the gas-phase dissociation MoS3⁺ (rearranged) → MoS2⁺ + S | ωB97M-V//ωB97X-D3(BJ) (remark: not checked against measurements; the double hybrid and the other functionals disagree; unsure, as CCSD(T) disagrees; spin-contaminated) | dissociation energy at 0 K 3.80 eV
rhodium metal (Rh) in #225, under a constant hydrostatic tension of 2 GPa, in tension along [100], other stresses relaxed, stress and strain counted from the hydrostatic state | r2SCAN (remark: run without spin, though a magnetic state lies lower at the highest stress; past the first instability in r2SCAN) | true stress at 27.5% elongation 34.9 GPa | true stress at 30% elongation 35.0 GPa | true stress at 32.5% elongation 34.7 GPa | true stress at 35% elongation 34.3 GPa
gaseous Zr(NEt2), name: (diethylamido)zirconium | ωB97X-D3(BJ) (remark: a ground state's spin is unsure) | ZPVE 3.783 eV
Si–Sn oxidation by HO2⁻(aq) in SiGeSn modeled as the SiF3-SnH3 cluster, 3 further explicit waters, etchant at 1 mol/L, multistep oxidation | ωB97M-V/C-PCM//B3LYP-D4 (remark: this method missed its lab check) | ΔG_RC relative to isolated reactants (T = 25 °C) 20.4 kJ mol⁻¹ | G(TS1) − G(separated reactants) for Si–O bond formation with H transfer at 25 °C 19.4 kJ mol⁻¹ | G_rel of the 1st intermediate (adduct, T = 25 °C, referenced to separated reactants) -72.6 kJ mol⁻¹ | Gibbs free energy change ΔG on going from the separated reactants to the second TS (Si–Sn scission) at 25 °C -53.1 kJ mol⁻¹ | G(INT2) − G(separated reactants) at 25 °C (bond broken, new group on the center) -71.8 kJ mol⁻¹ | INT3 free energy at 25 °C referenced to infinitely separated reactants (after bond scission, with a new group on the reaction center) -67.0 kJ mol⁻¹
cubic Laves phase Cr2Ta, r2SCAN structure | PBEsol | ρ₀λ product (constant mean free path approximation) 10.1 ×10⁻¹⁶ Ω m²
TiN(111) capped by 1 ML O in the next-layer N positions, with one in three O bearing H, reaction C5H13O2Si* + H* → C3H8 + C2H6O2Si* at a full inhibitor layer of trimethoxy(propyl)silane (bound by Si(nPr)(OMe)3 + H* → SiC5H13O2* + CH4O; 1.8 per nm²), 1.62 nm² cell | rev-vdW-DF2//r2SCAN+rVV10 (remark: r2SCAN+rVV10 missed its lab check on layers' densities and losses; a higher saddle may lie on the way) | ΔE‡ 1.85 eV
solid Ru(C5Me5)2, molecular crystal, space group Cmce, 2 formula units per primitive cell, hypothetical packing copied from the Fe analogue | r2SCAN-D4//rev-vdW-DF2 (remark: the same calculation in rev-vdW-DF2 missed its lab check on differences between like compounds) | sublimation energy at 0 K without ZPE 95.1 kJ mol⁻¹ | subl. enthalpy (298 K) 90.3 kJ mol⁻¹ | ΔE_disp (D4 part of the static sublimation energy) 69.8 kJ mol⁻¹
bimolecular gas-phase exchange SiF4 + Al(CH3)3 → SiF3CH3 + Al(CH3)2F | r2SCAN-D4//ωB97X-D3(BJ) (remark: not checked against measurements) | Δ_rH(298 K) -71.6 kJ mol⁻¹
gas-phase dissociative electron attachment e⁻ + Mo(NtBu)2(NH2) → Mo(NtBu)2⁻ + NH2 | r2SCAN-D4//ωB97X-D3(BJ) (remark: not checked against measurements) | thermochemical threshold at 0 K 2.69 eV
dissociative ionization of gas-phase SbH2Br by electron impact to give SbHBr⁺ + H + 2e⁻ | CCSD(T)//ωB97X-D3(BJ) (remark: not checked against measurements) | thermochemical threshold at 0 K 10.96 eV
Mo(110), with half a layer of O in threefold hollows (2×1), N atom (in C6H16NSi; bonded to 2 C and Si) of reacted SiH3(NiPr2) (split into C6H16NSi (on O) and H (on Mo)), coverage 0.89 per nm² | r2SCAN ΔSCF on r2SCAN+rVV10 geometries (remark: not checked against measurements; other products may be lower; the hole is probably overscreened in this small cell) | ΔE_B(N 1s) relative to N bound to 2 C and Si in gaseous SiH3(NiPr2), after adding the work function Φ of the adsorbate-free surface -0.20 eV | final-state (screening) part of the N 1s shift (relative to N bonded to 2 C and Si in gaseous SiH3(NiPr2), after adding the adsorbate-free surface's work function) -1.51 eV
V_O with 2 added F near the a-Al2O3/a-InGaZnO4 interface, 6.4 Å into the amorphous InGaZnO4 from interface 1 | HSE06 (remark: one site in one model; not checked against measurements) | E_B (positive = exothermic binding) from 2 atomic F, same charge 0 on both sides of the reaction 8.60 eV
monoclinic hafnia, Ta_i center, net spin 0 μB at charge +5 and 1 μB at charge +4 | DD-r2SCAN (remark: the same atoms are lower as another defect; an unsure charge correction; from an extrapolated curve; such barriers missed their lab check, and real ones can be far lower) | E_b,n (classical, CC diagram, q = +5 before capture) 2.47 eV
gaseous PI2, name: phosphorus diiodide | PBE0-D3(BJ)//ωB97X-D3(BJ) (remark: not checked against measurements) | ionisation energy (vertical) 8.19 eV | adiabatic ionisation energy 8.16 eV | vertical first electron affinity 1.79 eV | adiabatic electron affinity (EA_a) 1.95 eV | first VDE of the corresponding monoanion 1.98 eV
cristobalite-like GeSe2 in I-42d, Cl on Se's site | DD-RSH-CAM (remark: a charge may not be stable; this method missed its lab check on levels) | full width at half maximum of the emission band at 300 K for hole capture at charge 0 0.52 eV
rocksalt magnesia, Os_Mg center, in its lowest form at each charge | DD-r2SCAN (remark: not checked against measurements) | one third of the trace of the isotropic elastic dipole tensor, Tr(P)/3, in the 0 charge state (positive if the defect expands the lattice) 2.6 eV
amorphous gallium-zinc oxide (2:1 Ga:Zn), Zn atom (bonded to 4 O; 3.86 Å from the defect) at interstitial H (charge -1; as H on metal; nearest metals Ga at 1.6 Å, Ga at 2.1 Å, Ga at 2.9 Å, Zn at 3.1 Å and Zn at 3.2 Å) | r2SCAN (remark: such values missed their lab check; a learned potential made the glass; usually not the lowest form at this charge; includes a lasting rearrangement of the glass) | ⁶⁷Zn quadrupolar coupling constant C_Q -31.0 MHz | electric-field-gradient (EFG) asymmetry η 0.54
zinc-blende GeSi in F-43m, Sr on Ge's site | DD-RSH-CAM (remark: a further charge may be stable; a charge may not be stable) | minimum stable charge state -2 e
amorphous Ta2O5 surface bearing 4.7 OH groups per nm², bis(acetylacetonato)dioxomolybdenum adsorbed, 1.27 nm² cell | optB88-vdW//r2SCAN+rVV10 (remark: not checked against measurements; one patch of a glass that a learned potential made; the slab has a lower form) | molecular adsorption energy (negative if bound) -2.09 eV
3C-SiC in F-43m, Na on C's site, charge +3, Na relaxed off the site, no free-carrier scattering, 1e20 defects/cm³ | PBEsol (partly with r2SCAN force constants) + T-matrix and Boltzmann transport (remark: the same calculation in r2SCAN missed its lab check on dopants that give free carriers; the defect's scattering is probably a little low; from a small supercell, whose images affect the defect strongly; rough, as a distortion around the defect is nearly unstable) | thermal conductivity (lattice part, 200 K) 175 W/m·K | thermal conductivity (lattice part, 400 K) 126 W/m·K | thermal conductivity (lattice part, 600 K) 97.5 W/m·K
α-cristobalite SiO2(101) surface with 4.9 single silanols/nm², etch step (*O)3SiF + SF4(g) → (*O)2SiF2 + *OSF3 (SF4 breaking the Si-O back bond), 1.63 nm² cell | r2SCAN+rVV10 (remark: charges from the smooth valence density) | sum of the Bader charges of the atoms from the gas phase at the TS -0.24 e | Σq_Bader (gas-derived atoms, products adsorbed) -0.30 e
niobium arsenide (NbAs) in #109, freestanding NW (wire axis ∥ [100], D = 0.81 nm), 10 atoms per repeat, as Nb5As5, 300 K, current along the wire | RPBE on rescaled r2SCAN geometries (remark: not checked against measurements; very sensitive to the Fermi level) | ballistic conductance 2.33 G₀ | Sharvin conductance per unit area 0.348 ×10¹⁵ S/m² | ballistic conductance per unit area normalised by its bulk value 6.50 | σ/σ_bulk in the constant relaxation time approximation with τ = τ_bulk 6.85
IrF4(ads) on IrSi(011) (b < a < c setting) with outermost Si layer | detailed balance with unit sticking on RPBE//rev-vdW-DF2 (remark: the same calculation in rev-vdW-DF2 missed its lab check on binding energies; some starts fell apart, so it may be short-lived) | log₁₀ of the desorption rate coefficient in s⁻¹ at 200 °C -15.9 | log₁₀ of the desorption rate coefficient in s⁻¹ at 300 °C -10.2 | log₁₀ of the desorption rate coefficient in s⁻¹ at 400 °C -6.1
germanium (Ge) in #227, Ga_Ge at a Lomer edge dislocation, Burgers vector 1/2⟨110⟩, line along ⟨110⟩, glide plane (001), core structure: 5/7 ring, one defect per 16.1 Å of line | HSE06 on r2SCAN geometries (remark: the same calculation in r2SCAN missed its lab check in Si; an electronic state is unsure; the crystal between the cell's cores is strongly sheared) | binding energy to the dislocation (positive = attractive) at a Fermi level 0.05 eV above the VBM 0.53 eV | binding energy to the dislocation (positive = attractive) at a Fermi level 0.14 eV above the VBM 0.53 eV